Q: What does HSE06 ΔSCF on r2SCAN+rVV10 geometries give for a Cl atom (in Cl4MoO; bonded to Mo, and to Hf of the surface) of reacted MoOCl4 (split into Cl3MoO (on O) and Cl (on Hf)) on amorphous HfO2 with 6.7 OH groups/nm² (θ = 0.84 nm⁻²) (remark: not checked against measurements; one small patch, and a learned potential made the glass; other products may be lower)?
A: The Cl 2p3/2 binding energy minus that of Cl bonded to Mo in gaseous MoOCl4 is -2.97 eV.

Task: estimate the HSE06 hybrid DFT result for a chlorine dopant on an arsenic site in c-BAs (μ_i = μ_i(pure element) for every species) (remark: not checked against measurements).
Answer: E_form (E_F at midgap) 4.40 eV, lowest-formation-energy charge state at midgap 0.00 e, formation energy in the +2 charge state with the Fermi level at the valence band maximum 3.19 eV, formation energy in the +1 charge state with the Fermi level at the valence band maximum 3.62 eV and formation energy in the 0 charge state with the Fermi level at the valence band maximum 4.40 eV